Calculated properties

[Ru(NH₃)₃(OH)(H₂O)₂]2+ (solvent: water) (octahedral, doublet) was studied in ωB97M-V/SMD//B3LYP-D4 with no outer waters, where its intrinsic atomic orbital (IAO) charge of the Ru atom equals 1.25 e, its average ammine ligand charge (IAO) equals 0.29 e, its sum of IAO atomic charges over the OH ligand equals -0.47 e, its IAO charge per coordinated H2O (avg.) equals 0.18 e, its maximum hydrogen IAO charge equals 0.445 e and its Ru spin population equals 0.88.
[Ru(C₃H₃NS)(H₂O)₅]3+ in water (octahedral, doublet, ligand bound by 1 ring N; ligand, in any protonation state: thiazole) was studied in ωB97M-V/SMD//B3LYP-D4 with no outer waters, where its intrinsic atomic orbital (IAO) charge of the Ru atom equals 1.41 e, its intrinsic atomic orbital charge on the thiazole ligand equals 0.37 e, its IAO charge per coordinated H2O (avg.) equals 0.25 e, its maximum hydrogen IAO charge equals 0.459 e and its Ru spin population equals 0.92.
Within ωB97M-V/SMD//B3LYP-D4 with no outer waters, [Ru(C₂H₃O₂)₂(H₂O)₄]⁺(aq) (octahedral, doublet, ligand bound by 2 carboxyl O; ligand, in any protonation state: acetate) is found to have an intrinsic atomic orbital (IAO) charge of the Ru atom of 1.37 e, a mean intrinsic atomic orbital charge per acetate ligand of -0.53 e, an IAO charge per coordinated H2O (avg.) of 0.17 e, a maximum hydrogen IAO charge of 0.450 e and a Ru spin population of 0.91.
aqueous [Ru(NH2OH)(H2O)5]³⁺ (octahedral, doublet, ligand bound by 1 amine N, protonated at O on N; ligand, in any protonation state: hydroxylamine) was studied in ωB97M-V/SMD//B3LYP-D4 with no outer waters, where its intrinsic atomic orbital (IAO) charge of the Ru atom equals 1.40 e, its IAO fragment charge of the NH₂OH ligand equals 0.35 e, its IAO charge per coordinated H2O (avg.) equals 0.25 e, its maximum hydrogen IAO charge equals 0.459 e and its Ru spin population equals 0.92.
Within ωB97M-V/SMD//B3LYP-D4 with no outer waters, [Ru(C₂H₇NO)(H₂O)₄]2+ (solvent: water) (octahedral, singlet, ligand bound by 1 alcohol OH and 1 amine N, protonated at coordinated alcohol O; ligand, in any protonation state: ethanolamine) is found to have an intrinsic atomic orbital (IAO) charge of the Ru atom of 0.88 e, an intrinsic atomic orbital charge on the ethanolamine ligand of 0.46 e, an IAO charge per coordinated H2O (avg.) of 0.17 e and a maximum hydrogen IAO charge of 0.436 e.
Within ωB97M-V/SMD//B3LYP-D4 with no outer waters, [Ru(CH₂N₄)(OH)(H₂O)₄]2+ (solvent: water) (octahedral, doublet, ligand bound by 1 ring N, protonated at ring N; ligand, in any protonation state: tetrazolate) is found to have an intrinsic atomic orbital (IAO) charge of the Ru atom of 1.31 e, an intrinsic atomic orbital charge on the tetrazolate ligand of 0.30 e, an IAO charge per coordinated H2O (avg.) of 0.20 e, a sum of IAO atomic charges over the OH ligand of -0.43 e, a maximum hydrogen IAO charge of 0.451 e and a Ru spin population of 0.84.
Within ωB97M-V/SMD//B3LYP-D4 with no outer waters, aqueous [Ru(NH3)(H2O)5]⁴⁺ (octahedral, triplet) is found to have an intrinsic atomic orbital (IAO) charge of the Ru atom of 1.81 e, an intrinsic atomic orbital charge on the ammonia ligand of 0.48 e, an IAO charge per coordinated H2O (avg.) of 0.34 e, a maximum hydrogen IAO charge of 0.483 e and a Ru spin population of 1.73.
Within ωB97M-V/SMD//B3LYP-D4 with no outer waters, aqueous [Ru(C5H8NO2)(H2O)4]²⁺ (octahedral, doublet, ligand bound by 1 amine N and 1 carboxyl O; ligand, in any protonation state: L-prolinate) is found to have an intrinsic atomic orbital (IAO) charge of the Ru atom of 1.34 e, an intrinsic atomic orbital charge on the L-prolinate ligand of -0.23 e, an IAO charge per coordinated H2O (avg.) of 0.22 e, a maximum hydrogen IAO charge of 0.454 e and a Ru spin population of 0.91.
Within ωB97M-V/SMD//B3LYP-D4 with no outer waters, [Ru(C₃H₆NO₃)(H₂O)₄]2+ (solvent: water) (octahedral, doublet, ligand bound by 1 amine N and 1 carboxyl O, protonated at alcohol O; ligand, in any protonation state: L-serinate) is found to have an intrinsic atomic orbital (IAO) charge of the Ru atom of 1.35 e, an intrinsic atomic orbital charge on the L-serinate ligand of -0.16 e, an IAO charge per coordinated H2O (avg.) of 0.20 e, a maximum hydrogen IAO charge of 0.453 e and a Ru spin population of 0.92.
Within ωB97M-V/SMD//B3LYP-D4 with no outer waters, the uncharged aqueous species [RuO₂F(OH)(H₂O)] (trigonal bipyramidal, triplet) is found to have an intrinsic atomic orbital (IAO) charge of the Ru atom of 1.85 e, an IAO charge q(F) of the ligand atom of -0.62 e, an average IAO charge per oxo ligand of -0.53 e, a net charge on the water ligand from IAO population analysis of 0.22 e, a sum of IAO atomic charges over the OH ligand of -0.38 e and a maximum hydrogen IAO charge of 0.454 e.
Within ωB97M-V/SMD//B3LYP-D4 with no outer waters, [Ru(HO₂)(H₂O)₅]2+ (solvent: water) (octahedral, doublet, ligand bound by 1 O, protonated at O; ligand, in any protonation state: peroxide) is found to have an intrinsic atomic orbital (IAO) charge of the Ru atom of 1.35 e, an IAO fragment charge of the HO₂ ligand of -0.39 e, an IAO charge per coordinated H2O (avg.) of 0.21 e, a maximum hydrogen IAO charge of 0.451 e and a Ru spin population of 0.81.
aqueous [Ru(C4H5O4)(OH)(H2O)4]⁺ (octahedral, doublet, ligand bound by 1 carboxyl O, protonated at carboxyl O; ligand, in any protonation state: succinate) was studied in ωB97M-V/SMD//B3LYP-D4 with no outer waters, where its intrinsic atomic orbital (IAO) charge of the Ru atom equals 1.34 e, its intrinsic atomic orbital charge on the succinate ligand equals -0.52 e, its IAO charge per coordinated H2O (avg.) equals 0.16 e, its sum of IAO atomic charges over the OH ligand equals -0.47 e, its maximum hydrogen IAO charge equals 0.447 e and its Ru spin population equals 0.86.
Within ωB97M-V/SMD//B3LYP-D4 with no outer waters, the uncharged aqueous species [Ru(C₆H₄O₂)(OH)(H₂O)₃] (octahedral, doublet, ligand bound by 2 phenolic O; ligand, in any protonation state: catecholate) is found to have an intrinsic atomic orbital (IAO) charge of the Ru atom of 1.29 e, an intrinsic atomic orbital charge on the catecholate ligand of -1.23 e, an IAO charge per coordinated H2O (avg.) of 0.16 e, a sum of IAO atomic charges over the OH ligand of -0.54 e, a maximum hydrogen IAO charge of 0.440 e and a Ru spin population of 0.84.
aqueous [Ru(NO2)(H2O)5]²⁺ (octahedral, doublet, ligand bound by 1 N; ligand, in any protonation state: nitrite) was studied in ωB97M-V/SMD//B3LYP-D4 with no outer waters, where its intrinsic atomic orbital (IAO) charge of the Ru atom equals 1.34 e, its IAO fragment charge of the NO₂ ligand equals -0.56 e, its IAO charge per coordinated H2O (avg.) equals 0.24 e, its maximum hydrogen IAO charge equals 0.460 e and its Ru spin population equals 0.94.
Within ωB97M-V/SMD//B3LYP-D4 with no outer waters, aqueous [Ru(C6H15NO3)(H2O)3]³⁺ (octahedral, doublet, ligand bound by 2 alcohol OH and 1 amine N, protonated at alcohol O and coordinated alcohol O ×2; ligand, in any protonation state: triethanolamine) is found to have an intrinsic atomic orbital (IAO) charge of the Ru atom of 1.33 e, an intrinsic atomic orbital charge on the triethanolamine ligand of 1.07 e, an IAO charge per coordinated H2O (avg.) of 0.20 e, a maximum hydrogen IAO charge of 0.456 e and a Ru spin population of 0.91.